| Crystal | Symmetry | System | Functional | Remark | Result |
|---|---|---|---|---|---|
| surface step Ir(cyclo[CCH2CH2CHCHCH2CH2CH])* → Ir* + cyclo[CCH2CH2CHCHCH2CH2CH]* on N-precovered Ir(111) (3.9 N nm⁻²) | - | slab area 1.03 × 10⁻¹⁴ cm² per cell | harmonic transition-state theory on RPBE//rev-vdW-DF2 | the layer rearranges into a higher form than its reference, and a lower one may exist; a lower path may have been missed; DFT didn't follow the whole path; the saddle is mainly another motion than the bond's breaking | common logarithm of the rate constant of the back reaction in s⁻¹ per site, at 300 °C and unit coverages 0.3 |
| amorphous phase of In-Ga-Zn-O with 2:1:1 cation stoichiometry | - | O atom (bonded to 1 In, 1 Ga and 1 Zn; to 2 In, 1 Ga and 1 Zn without the defect; 2.62 Å from the defect) at an O vacancy with one H 3.7 Å away (charge -1; as H on metal; the missing O was bonded to 1 In, 1 Ga and 1 Zn; the metals nearest to the vacant site are In at 2.2 Å, In at 2.6 Å, Ga at 3.3 Å, Zn at 3.6 Å and Ga at 3.8 Å) | HSE06 on r2SCAN geometries | such values missed their lab check; a learned potential made the glass; it may ionize in a larger cell; metals trap two of the electrons, and in HSE06 such forms are almost never as stable as charge +1; includes a lasting rearrangement of the glass | nuclear quadrupole coupling constant C_Q of ¹⁷O 6.41 MHz |
| amorphous phase of In-Ga-Zn-O with 5:1:6 cation stoichiometry | - | Ga atom (neighbours O at 1.82, 1.87 and 1.92 Å; H at 1.62 Å; nearest metal In at 2.96 Å; 1.62 Å from the defect) at an O vacancy holding one H (charge +1; as H on metal; the missing O was bonded to 3 In and 1 Ga; nearest metals Ga at 1.7 Å, In at 2.4 Å, In at 2.4 Å, In at 2.8 Å and Zn at 3.5 Å) | LAK ΔSCF on r2SCAN geometries | not checked against measurements; a learned potential made the glass; without the cell's charged background, about 0.2 eV higher per unit of positive charge | Ga 2p core-level shift (CLS) from the mean Ga binding energy in the pristine film -0.10 eV |
| the gas-phase ligand exchange AlH2(CH3) + SiH4 → AlH3 + SiH3CH3 | - | - | CCSD(T)//ωB97X-D3(BJ) | not checked against measurements | activation enthalpy ΔH‡ at 298 K for the singlet pathway from isolated reactants 94.2 kJ/mol |
| MgO | Fm-3m | Al on Mg's site next to a vacancy of O, charge +1, atom: Al with 5 O at 1.94 to 1.98 Å, part of the defect | r2SCAN ΔSCF | such values missed their lab check, which had only other elements | Al 2p XPS chemical shift vs. Al on the Mg site (q = +1) -0.66 eV; Al 2p initial-state CLS vs. Al_Mg (q = +1) -0.14 eV; Al 2p XPS shift due to final-state effects (referenced to aluminum substituting for magnesium in the +1 charge state) -0.52 eV |
| titanium aluminum nitride (Ti2AlN) | P63/mmc | Mn+1AXn (MAX) phase, pulled along [0001], remaining stress components fully relaxed | r2SCAN | not checked against measurements | engineering tensile strain at peak stress 20 % |
| monoclinic hafnium dioxide | P21/c | Ta-H pair (Ta_Hf–H_i), N↑ − N↓ equivalent to 0 μB at q = +2 and 1 μB at q = +1, higher-lying local minimum at q = +1 | HISS | one charge is never the lowest (negative U); the pair isn't bound at some charges; the host also self-traps holes; such values missed their lab check | 0 K emission peak width (FWHM) for capture of a VBM hole by the +1 charge state 0.59 eV |
| amorphous phase of In-Ga-Zn-O with 1:2:1 cation stoichiometry | - | In atom (with a share of the trapped electrons; neighbours O at 2.10, 2.10, 2.44 and 2.47 Å; nearest metal Ga at 2.66 Å; 1.86 Å from the defect) at an O vacancy (charge 0; the missing O was bonded to 1 In and 2 Ga; nearest metals Ga at 1.6 Å, In at 1.9 Å, Ga at 2.4 Å, Zn at 2.8 Å and In at 3.6 Å) | LAK on r2SCAN geometries | such values missed their lab check, which had only other elements; a learned potential made the glass | ¹¹⁵In quadrupolar coupling constant C_Q 343 MHz; asymmetry ηQ of the quadrupole coupling tensor 0.86 |
| cristobalite-like germanium(IV) selenide | I-42d | Ti interstitial | r2SCAN+rVV10 | this charge state isn't settled | Bader charge of the Ti atom in charge state +1 1.36 e |
| pristine titanium (0001) substrate | - | C atom (in C3H7O; bonded to H, O and 2 C) of reacted iPrOH (split into C3H7O (on Ti) and H (on Ti)), adsorbed at an areal density of 0.84/nm² | PBEsol ΔSCF on r2SCAN+rVV10 geometries | its lab check passed, but had no case like this; other products may be lower | C 1s core-level binding energy relative to EF (calibrated against one experimental peak) 286.73 eV |
| hydroxylated bixbyite Y2O3(111), with 3.1 bridging OH per nm² | - | O atom (in C5H7O2; bonded to C, and to 2 Y of the surface) of reacted acetylacetone (enol) (split into C5H7O2 (on Y) and H (on O)), coverage 0.52 per nm² | r2SCAN on r2SCAN+rVV10 geometries | other products may be lower | atoms-in-molecules (AIM) charge on O in the ground state -1.27 e; Bader charge of O with the core hole (hole charge included) -0.75 e; Bader electrons gained by the adsorbate upon core-hole creation (overestimates the charge transfer) 0.14 |
| OH-terminated α-cristobalite SiO2(101) bearing 4.9 single Si–OH groups per square nanometer | - | surface O atom (bonded to Si, and to V of the adsorbate; 0.4 Å below the adsorbate-free surface's top heavy atom) beside the adsorbed product of the step O-VO(OiPr)2* + H2O → O-VO(OH)(OiPr)* + iPrOH (earlier: VO(OiPr)3 binds at O-H and loses OiPr as iPrOH), adsorbed at an areal density of 0.61/nm² | PBEsol ΔSCF on r2SCAN+rVV10 geometries | its lab check passed, but had no case like this; the product may have lower forms | O 1s BE (vs. E_vac of the adsorbate-free surface, one-point calibration to experiment) 537.22 eV; ΔBE(O 1s) vs. the substrate peak -0.72 eV |
| reaction Ru(CO)4* + O* → Ru(CO)3* + CO2* on Ru(0001) precovered with 10.1 O per nm² | - | slab area 1.59 × 10⁻¹⁴ cm² per cell | harmonic transition-state theory on optB88-vdW//rev-vdW-DF2 | the same calculation in rev-vdW-DF2 missed its lab check on clean surfaces' barriers; a ligand is bound by another atom than usual; the barrier may be too high, as the path starts above the reactants' lowest state; the barrier may be too low, as DFT didn't follow the whole path; DFT didn't follow the whole path; may be too fast, as any rise to the separated fragments isn't counted | log10 of the forward rate constant in site⁻¹ s⁻¹ at 200 °C and unit coverages -8.1; log10 of the forward rate constant in site⁻¹ s⁻¹ at 300 °C and unit coverages -4.2; log10 of the forward rate constant in site⁻¹ s⁻¹ at 400 °C and unit coverages -1.5 |
| metal-ferroelectric-metal stack of (001)-oriented Pca2_1 Hf0.5Zr0.5O2 and Si-terminated CoSi2(001) at zero bias | - | 8 cation planes thick, ordered alloy, fluorite-type CoSi2 strained to fit the film, abrupt single-domain model, polarization counted from cubic fluorite, with 1/2 O removed for each outermost cation at its top interface, polarized toward the top interface | r2SCAN+rVV10 | not checked against measurements; the electrode is strained by up to 5.1% | polarisation perpendicular to the film for its central atomic structure at E = 0, relative to Fm-3m fluorite 53.3 μC cm⁻²; D-field in the middle of the film 52.8 μC cm⁻²; out-of-plane strain εzz in the middle of the film (vs. bulk at the same in-plane lattice constants) 0.0 % |
| [RuO(C2O4)(H2O)3] in water | - | octahedral, triplet, ligand bound by 2 carboxyl O; ligand, in any protonation state: oxalate | ωB97M-V/SMD//B3LYP-D4 with no outer waters | - | Wiberg bond order of the Ru–O(carboxyl) bond 0.44; Ru–oxo Wiberg bond index 1.63; lowest Ru–OH2 Wiberg bond index 0.18; maximum ruthenium–water bond order (Wiberg) 0.28 |
| wurtzite AlN | P63mc | Pd on Al's site, charge -1, spin 1, about Cs symmetry, nucleus: Al with 4 N at 1.84 to 1.90 Å, 3.17 Å from the atom with the most spin, mean of 2 alike | PBEsol on HSE06 geometries | - | ²⁷Al CQ -4.61 MHz; net unpaired spin inside the atomic Voronoi polyhedron 0.006 electrons |
| Ti_S point defect in suspended monolayer 1T-HfS2 | - | - | r2SCAN+rVV10 | depends on the cell's size; the same atoms are lower as another defect; a lower bound, as the guest's own compounds aren't counted; not checked against measurements | neutral defect formation energy under Hf-rich conditions, with μ_Ti referenced to hcp Ti 2.19 eV; neutral defect formation energy under S-rich conditions, with μ_Ti referenced to hcp Ti 4.79 eV |
| c-elemental silicon | - | N-Sn pair (N_Si–Sn_Si), M_tot = 0 μ_B at q = +1, M_tot = 1 μ_B at q = 0 | r2SCAN | such values missed their lab check | photoluminescence linewidth at 0 K for recombination of a conduction-band electron with the defect in charge state +1 0.05 eV |
| adsorbed PH3 on the Al/Cu-terminated (001) facet of the η2 phase of CuAl (lattice parameters a > c > b) | - | - | RPBE//rev-vdW-DF2 | the same calculation in rev-vdW-DF2 missed its lab check on binding energies | adsorption free energy in the harmonic approximation at 200 °C and 10 Pa 0.84 eV; adsorption free energy in the harmonic approximation at 300 °C and 10 Pa 1.05 eV; adsorption free energy in the harmonic approximation at 400 °C and 10 Pa 1.26 eV |
| reaction Ru(Me-amd)2(CO)2* → Ru(CH3NC(CH3)NCH2)(Me-amd)(CO)2* + H* on Al-terminated RuAl(100) precovered with 1.9 CH3CH(CH2)CH3 per nm² | - | 1.61 nm² cell, Me-amd: N,N'-dimethylacetamidinate | RPBE//rev-vdW-DF2 | any barrier to entering the layer is left out | transition-state energy relative to the gas-phase reactant 1.57 eV |
| NbAs (niobium monoarsenide) | I41md | isolated 2.95 nm thick (001) slab, asymmetric slab of 20 atomic layers, ordered F adlayer (8.3 atoms/nm²) on the Nb-terminated top surface, 300 K, transport along the higher-conductivity in-plane <100> direction | RPBE on rescaled r2SCAN geometries | not checked against measurements | ballistic conductance normalised to width 8.76 G₀/nm; ballistic electrical conductance divided by cross-section area 0.229 ×10¹⁵ S/m²; ballistic conductance per area normalized to the bulk value 4.28; conductivity ratio σ/σ_bulk assuming equal, constant relaxation times 3.41; ballistic conductance ratio G/G_clean (same crystallographic direction) 1.22 |
| Sb replacing Si near the interface of Si4O5N2 on Si(001) | - | 1.2 Å into the amorphous Si4O5N2 from interface 2, at a site bonded to 1 N + 3 O, Fermi level at the VBM of Si, against rhombohedral Sb and Si | r2SCAN | one site in one model; not checked against measurements | E^f (q = -1) 5.67 eV |
| zincblende SiGe | - | B-O pair (B_Ge–O_i), an ordered alloy, charge -1, Cs symmetry, local vibrational mode: the 6th highest of 11, mostly of atoms other than the defect's O and B | r2SCAN | - | kinetic energy fraction of the mode localized on a Si neighbor at 1.59 Å from the defect O 0.49; fraction of the mode's kinetic energy on a nearby Ge atom (larger contribution of 2 such atoms) 0.07; fraction of the mode's kinetic energy on a nearby Si atom (larger contribution of 2 such atoms) 0.07; normalised kinetic energy distribution (KED) weight of the Ge atom contributing less to the mode out of 2 nearby 0.04; normalised kinetic energy distribution (KED) weight of the Si atom contributing less to the mode out of 2 nearby 0.02 |
| amorphous In-Zn oxide (In:Zn = 1:1) | - | In atom (neighbours O at 2.04, 2.08, 2.09 and 2.16 Å; nearest metal Zn at 3.06 Å; 2.76 Å from the defect) at interstitial H (charge +1; as a hydroxyl; nearest metals In at 2.6 Å, In at 2.6 Å, In at 2.8 Å, Zn at 2.9 Å and Zn at 3.1 Å) | HSE06 ΔSCF on r2SCAN geometries | not checked against measurements; a learned potential made the glass; without the cell's charged background, about 0.2 eV higher per unit of positive charge | In 3d core-level shift (CLS) from the mean In binding energy in the pristine film 0.50 eV |